Simulation summary

Formula, Symmetry, Case, Functional, Result
Ag4Co3IrTe8, R-3m, "-3% biaxial strain in the (0001) plane, other dimensions held", PBEsol+DMFT, largest lasting moment of a d shell in the paramagnet 0.170 μB; largest instantaneous moment of a d shell 1.302 μB; mass enhancement of the quasiparticles 1.178
Rh2Co, C2/m, +0.75% uniaxial deformation along [010], PBEsol+DMFT, largest lasting moment of a d shell in the paramagnet 0.968 μB; largest instantaneous moment of a d shell 1.735 μB; mass enhancement of the quasiparticles 1.910
CoCuAl, I4mm, -, PBEsol+DMFT, largest lasting moment of a d shell in the paramagnet 0.192 μB; largest instantaneous moment of a d shell 1.368 μB; mass enhancement of the quasiparticles 1.370
lanthanum chromate(V), C2/c, lattice fixed to that of LaMoO4, PBEsol+DMFT, largest lasting moment of a d shell in the paramagnet 1.007 μB; largest instantaneous moment of a d shell 1.825 μB; mass enhancement of the quasiparticles 2.436
BaVCoP2, I-4m2, -, PBEsol+DMFT, largest lasting moment of a d shell in the paramagnet 0.595 μB; largest instantaneous moment of a d shell 1.948 μB; mass enhancement of the quasiparticles 1.554
MgCdCo2Ni2In2, P-4m2, at 6 GPa, PBEsol+DMFT, largest lasting moment of a d shell in the paramagnet 0.415 μB; largest instantaneous moment of a d shell 1.391 μB; mass enhancement of the quasiparticles 1.682
V4N, Pm-3m, (110)-plane biaxial strain: +0.5%, PBEsol+DMFT, largest lasting moment of a d shell in the paramagnet 0.462 μB; largest instantaneous moment of a d shell 2.020 μB; mass enhancement of the quasiparticles 1.413
Ti3Pt2NiSi3, P3m1, -, PBEsol+DMFT, largest lasting moment of a d shell in the paramagnet 0.051 μB; largest instantaneous moment of a d shell 1.600 μB